Crystal, Space group, System, Method, Remark, Result
arsenopyrite FeAsS, -, "under biaxial strain of -3% in the (100) plane, other dimensions fixed", optB88-vdW, doubtful, hole mass (harmonic mean over directions) 1.267 m_e
Sc2ZnSi, "P4/mmm, No. 123", -, DFT-PBEsol, without LO-TO splitting, top optical phonon 278 cm⁻¹
ordered Ge0.75Si0.25O2, "C2/m, No. 12", -, MS2, doubtful: it includes the strain energy of another functional's geometry, energy of formation -2.04 eV per atom
LiCrNbO4, Imma, -, MACE-MPA-0 (machine-learned potential), doubtful: it relaxed to a cell whose proportions differ from the given one's by over 8%, shear modulus (Hill average) 47.44 GPa; Young's modulus (Hill average) 125.0 GPa; Poisson's ratio (Hill average) 0.318; longitudinal speed of sound in a polycrystal 6.272 km/s; transverse speed of sound in a polycrystal 3.241 km/s; elastic Debye temperature 480.9 K
CoPt2Ni, "Pmmm, No. 47", -, MACE-MPA-0 (machine-learned potential), -, volume 13.5 Å³ per atom
KMnH3, "Pm-3m, No. 221", "collinear AFM, moments changing sign from one (111) plane to the next", DFT-PBEsol, -, largest spin moment on one atom 3.479 μB; energy relative to the ferromagnetic start 24.02 meV per Mn atom
Ge7Si3, R3m, -1.6% biaxial strain in the (10-10) plane, PET-OMat-S (machine-learned potential), -, volume 22.1 Å³ per atom
WSSe, "P-3m1, No. 164", -, SevenNet-0+D3(BJ) (machine-learned potential), -, volume 18.8 Å³ per atom
Pb2ZrSnO6, "Pmm2, No. 25", -, DFT-PBE, doubtful: it includes the strain energy of another functional's geometry, energy of formation -1.85 eV per atom
TiSi, "Cmmm, No. 65", -, LDA (VWN), -, density of states within about 0.2 eV of the Fermi level 0.602 states/eV per atom
ordered In0.75Ga0.25Se0.5S0.5, "P3m1, No. 156", -, DFT (LDA), doubtful: it includes the strain energy of another functional's geometry, energy of formation -0.53 eV per atom
ordered Y3In0.5Ga0.5N4, "C2/m, No. 12", -, DFT-PBE, doubtful, mean electron mass 0.34 electron masses